formula  space group  case  method  remark  result
CaCu2AsP  P3m1  -  r2SCAN meta-GGA  -  computed VBM–CBM gap 0.00 eV
Pt2Au2Cu3  P-1  (100) surface, 8.1 Å film  vdW-DF3-opt1  -  work function φ 5.28 eV
Ba8As4SeS  F-43m  -  SCAN0  -  computed VBM–CBM gap 2.31 eV
Ta2Co3Cu3  Cm  -  HSE06 hybrid DFT  -  computed VBM–CBM gap 0.00 eV
Mg6TiO8  Fm-3m  point defect V_O^0 (6-fold site), 30 atoms per supercell, pure elements as reference  DFT-LDA  doubtful: it includes the strain energy of another functional's geometry  defect formation energy 7.24 eV
MgSc2Zn  P4mm  Al substituting for Zn, 1 in 8  r2SCAN meta-GGA  -  density of states within about 0.4 eV of the Fermi energy 0.866 states/eV per atom
HfTi2TaS2Te5Se  Pm  -  HSE12s  -  density of states within about 0.4 eV of the Fermi energy 0.359 states/eV per atom
MgCd3Zn2O6  Cm  point defect Mn_Zn (site 1 of 2), 1 in every 4 substituted  N12  doubtful: the moment doesn't fit the electron count, so bands are partly filled on this k-mesh  M_tot per cell 4.897 μB; largest on-site spin moment 4.182 μB
YPt2GaGe  P4/nmm  -  SevenNet-l3i5 (machine-learned potential)  doubtful: it relaxed to a cell whose proportions differ from the given one's by over 8%  elastic stiffness constant C44 26.88 GPa; Poisson's ratio (Voigt–Reuss–Hill average) 0.417; polycrystalline longitudinal sound velocity 3.707 km s⁻¹; transverse acoustic velocity vT in polycrystalline form 1.396 km s⁻¹; elastic-constant Debye temperature TD 177.9 K
MgCd2Hf3N6  P31m  -  r2SCAN meta-GGA  -  cell volume per atom 13.2 Å^3/atom
V2In(100) surface  I4/mmm  slab thickness = 7.9 Å  HSE06 hybrid DFT  -  computed VBM–CBM gap 0.00 eV
MgNi6Ga8  R-3  point defect Ni_Ga^0 (11-fold site), cell size N_atoms = 30  HSE06 hybrid DFT  -  density of states within about 0.4 eV of the Fermi energy 0.307 states/eV per atom
BaTiO3  Amm2  As substituting for Ti, 1 in 6  MS1  doubtful  M_tot per cell 0.999 μB
elpasolite Rb2NaAlF6  Fm-3m  substitutional vanadium on the Al site, 1 in every 4 substituted  DD-PBE0  -  computed E_LUMO − E_HOMO 8.066 eV; M_tot per cell 2 μB; largest on-site spin moment 1.881 μB
red lead  P4_2/mbc  point defect Nb_Pb (6-fold site), 1 in every 12 substituted  r2SCAN+rVV10  -  energy of substitution -6.02 eV
RhPdAgIn  F-43m  point defect Li_Pd, 1 in every 8 substituted  DFT (PBEsol)  -  density of states within about 0.4 eV of the Fermi energy 0.339 states/eV per atom
ZrPd4Al3(10-10) surface  R-3m  slab thickness = 5.0 Å  DFT (PBEsol)  -  E_surf 1.57 J/m^2
Mo4SSe2Te5  Cm  point defect V_Mo^0 (site 1 of 4), 24 atoms per supercell, pure elements as reference  r2SCAN+rVV10  -  defect formation energy 3.38 eV
Sr2P(001) surface  Fd-3m  slab thickness = 9.3 Å  optB88-vdW  doubtful: it includes the strain energy of another functional's geometry  E_surf 0.50 J/m^2
W6PdIr  Pm-3  -  DFT (PBEsol)  -  cell volume per atom 15.4 Å^3/atom
YNi2Ga  R-3m  (11-20) surface, 12.3 Å film  HSE06 hybrid DFT  -  work function φ 4.03 eV
CaLaSe2  I4_1/amd  point defect V_Ca^0, 32 atoms per supercell, pure elements as reference  SG4  doubtful: it includes the strain energy of another functional's geometry  defect formation energy 2.11 eV
Fe3Co4  -  (001)-oriented film, ~10 Å thick ({100} of the parent cubic lattice)  PBEsol+DMFT  -  computed VBM–CBM gap 0.00 eV
Ba3Ni2O6  I4/mmm  point defect Pt_Ni, 1 in every 8 substituted  HISS  -  M_tot per cell 10 μB; largest on-site spin moment 1.490 μB
Bi2SeSCl2  Pmc2_1  -  vdW-DF-C09  doubtful: it relaxed to a cell whose proportions differ from the given one's by over 8%  computed VBM–CBM gap 1.55 eV
NaMg2AlS4(100) surface  I-42m  slab thickness = 9.0 Å  r2SCAN+rVV10  -  conduction band minimum below the vacuum level 3.68 eV
PtS2  R-3m  sheet, 2 layers  TASK  -  directionally averaged hole effective mass (harmonic mean) 0.947 m0
Mg3MnN3  P-3  -  DFT (PBEsol)  -  largest on-site spin moment 1.489 μB
Y2Ge2Bi  P4/mbm  neutral Ge vacancy, 30-atom cell, from the pure elements  PET-OMat-S (machine-learned potential)  -  defect formation energy 1.01 eV
Ta2W3Mo2  C2/m  point defect Ta_W^0 (14-fold site), cell size N_atoms = 28  HISS  -  density of states within about 0.4 eV of the Fermi energy 0.435 states/eV per atom
ScCo2BSi(100) surface  I4mm  slab thickness = 5.4 Å  GAM  -  work function φ 4.14 eV
Na2ScCrSe4  P2/m  point defect V_Na^0 (site 2 of 2), 32 atoms per supercell, pure elements as reference  DFT (PBEsol)  -  defect formation energy 2.32 eV